Calculated properties

## Hf3WN6 (Pcca)
r2SCAN results
V/N: 12.3 Å³ per atom

## tetragonal Be3FePd2 (P4/mmm, no. 123), double counting: fixed, bands: r2scan, kelvin: 600
r2SCAN+DMFT at 600 K with a fixed double counting, paramagnetic results
gap in the paramagnetic DMFT spectral function: 0.0 eV
largest screened local moment along one axis from paramagnetic DMFT: 1.14 μ_B
largest instantaneous local magnetic moment along one axis from DMFT: 1.88 μ_B

## Ta2WO7 (P21/c)
r2SCAN+rVV10 results
crystal density: 9.39 g cm⁻³
energy above the lowest-energy combination of other phases: 8 meV atom⁻¹
cohesive energy: 7.33 eV atom⁻¹
total DOS at the Fermi energy: 0.04 per eV per atom

## TiRuO4 (I41/a)
r2SCAN+U results
V/N: 10.6 Å³ per atom

## Ga2SnTe (I-42d)
G0W0 from HSE06 with spin-orbit coupling results
E_inv (G0W0, negative for inverted bands): 0.64 eV
G0W0 class margin: 0.64 eV
lasting inversion energy E_inv at the G_0W_0 level: 0.64 eV

## SnWO5 (P-1)
r2SCAN+rVV10 results
V/N: 12.1 Å³ per atom

## monoclinic O4WY (P2/c, no. 13)
r2SCAN+U results
maximum on-site magnetic moment: 0.39 μ_B
volume magnetization μ_0M: 0.00 T
lowest energy among non-FM spin configurations, referenced to FM: -4.7 meV per magnetic atom

## orthorhombic AlCrFO4 (P2_12_12_1, no. 19)
r2SCAN+rVV10 results
formation energy: -2.54 eV atom⁻¹

## cubic CoTiW2 (Fm-3m, no. 225)
PBEsol results
V/N: 14.1 Å³ per atom

## monoclinic AlIn4N5 (Cc, no. 9)
r2SCAN results
calculated band gap E_g: 0.78 eV

## Hf3GeO8 (I-42m)
r2SCAN results
shear modulus G: 53.7 GPa
modulus of elasticity: 149 GPa

## tetragonal CrIrNi2 (I-4m2, no. 119)
r2SCAN results
crystal density: 12.57 g cm⁻³
energy above the lowest-energy combination of other phases: 42 meV atom⁻¹
cohesive energy: 5.06 eV atom⁻¹
total DOS at the Fermi energy: 0.79 per eV per atom